Simulation summary

PBEsol+DMFT gives SrCuMnTe₃ [P2₁/m] a largest lasting magnetic moment of any d shell in the paramagnetic regime of 3.883 μB and a maximum instantaneous local moment of a d shell of 3.993 μB.
r²SCAN gives the (101) surface of Hf4NiSn [P4/mcc] (6.3 Å film) a surface formation energy of 1.70 J m⁻².
GGA-PBEsol predicts that KLiZnO₂ [C2/m] has a theoretical band gap of 2.28 eV.
HSE gives SnPb3 [I-42d] (remark: doubtful: the k-mesh, or the interpolation on it, may be too coarse) a density of electronic states g(E) within roughly 0.4 eV on either side of the Fermi level of 0.507 states/eV per atom.
DFT-LDA gives Liᵢ⁰ in Al₆N₂P₃As [Cm] (relative to the pure elements, supercell of 36 atoms) (remark: doubtful: it includes the strain energy of another functional's geometry) a defect formation enthalpy ΔHf of 0.17 eV.
GGA-PBEsol gives v_Cu⁰ (4-fold site) in La₂PdCu₃Al₄ [P-4m2] (40-atom simulation cell) a density of electronic states g(E) within roughly 0.4 eV on either side of the Fermi level of 0.638 states/eV per atom.
HSE gives v_Li⁰ in Li₂MgI₄ [Cmmm] (relative to the pure elements, supercell of 42 atoms) (remark: doubtful: it includes the strain energy of another functional's geometry) a defect formation enthalpy ΔHf of 3.80 eV.
HSE predicts that the Mg₄ScSe₅(100) surface [I4/mmm] (slab thickness = 7.7 Å) has a work function φ of 3.21 eV.
r²SCAN predicts that Nb₂MoVS₈ [Pmm2] has a density of electronic states g(E) within roughly 0.4 eV on either side of the Fermi level of 0.353 states/eV per atom, a spin polarization near the Fermi level of -15.96 % and a largest on-site spin moment of 1.224 μB.
HSE gives Cd4HgS2Se3 [R3m] a theoretical lowest direct band-gap energy E_dir of 0.980 eV.
HSE predicts that the Y₂Cu₂Ga(010) surface [C2/c] (slab thickness = 8.1 Å) (remark: doubtful: it includes the strain energy of another functional's geometry) has a surface formation energy of 1.31 J m⁻².
r²SCAN+SOC gives Pd₂AsTe [P-6m2] (remark: doubtful) a mean Fermi velocity ⟨vF⟩ of 5.801 10⁵ m/s.
MACE-MPA-0 (machine-learned potential) predicts that Ir_Hf⁰ in ScHfIrCo [F-43m] (relative to the pure elements, supercell of 32 atoms) has a defect formation enthalpy ΔHf of 1.78 eV.
HSE12s gives RhNi₄ [I4/mmm] (remark: doubtful: the run may have ended in a false, metastable or unconverged electronic or spin state) a density of electronic states g(E) within roughly 0.2 eV on either side of the Fermi level of 0.392 states/eV per atom, a spin polarization near the Fermi level of -43.43 % and a largest on-site spin moment of 1.294 μB.
HSE gives v_N⁰ (site 4 of 4) in Sc₂InN₃ [Pmmm] (relative to the pure elements, supercell of 48 atoms) (remark: doubtful: it includes the strain energy of another functional's geometry) a defect formation enthalpy ΔHf of 4.23 eV.
MS1 gives Ge_Sn⁰ in Sn₂GeSi [I-42d] (relative to the pure elements, supercell of 32 atoms) (remark: doubtful: it includes the strain energy of another functional's geometry) a defect formation enthalpy ΔHf of -0.03 eV.
r²SCAN+SOC predicts that As_S in AuCu₂GaS₄ [I-42m] (1 out of 16) has a density of electronic states g(E) within roughly 0.4 eV on either side of the Fermi level of 0.546 states/eV per atom.
HSE gives In₄AlAs₃Sb₂ [R3m] a theoretical band gap of 0.00 eV.
r²SCAN+rVV10 predicts that Co_Pt (site 1 of 3) in Sr₂HfPt₄Ge₃ [C222] (1 out of 12) has a density of electronic states g(E) within roughly 0.4 eV on either side of the Fermi level of 0.502 states/eV per atom, a spin polarization near the Fermi level of 2.05 %, a total spin moment ms of the cell of 1.634 μB and a largest on-site spin moment of 1.524 μB.
r²SCAN+D4 gives an ultrathin sheet of BiSbTe₃ [Pmn2₁] (layer count 2) an ionisation energy of 4.98 eV.
GGA-PBEsol gives the (110) surface of Ba2Cd [I4/mmm] (17.8 Å film) a surface formation energy of 0.42 J m⁻².
r²SCAN gives the Pb₃SeTe₂(110) surface [P4/nmm] (slab thickness = 9.6 Å) an ionisation energy of 4.62 eV.
r²SCAN+SOC gives the Y₅Ru₄Ga(101) surface [P4/mmm] (slab thickness = 13.3 Å) (remark: doubtful: it includes the strain energy of another functional's geometry) a surface formation energy of 1.78 J m⁻².
r²SCAN+D3(BJ) gives AlInSi₂S₆ [P312] a cell volume per atom of 20.6 Å^3/atom.